hybrid DFT (HSE06) predicts that the O self-interstitial next to Hf at the Zr position (O_{i}–Hf_{Zr}) in monoclinic ZrO2 (P2_1/c) (charge -1, spin 1/2, about C1 symmetry, nucleus: Zr with 8 O at 2.07 to 2.36 Å, 2.21 Å from the atom with the most spin) (remark: this charge is never the stable one; the isotropic part lacks core polarization) has a Zr-91 spin-dipolar hyperfine constant A_dip (A∥ = A_iso + 2A_dip) of 0.49 MHz.